Computed values

Q: What does VASP (RPBE) give for platinum on the (111) face of iridium (temperature 40 °C, pressure 10000 Pa)?
A: The lowest exchange energy with the second layer is 0.46 eV, the barrier of O + H is 1.02 eV, the barrier of OH + H is 0.60 eV and the log10 of the cleaning time in seconds is 2.57.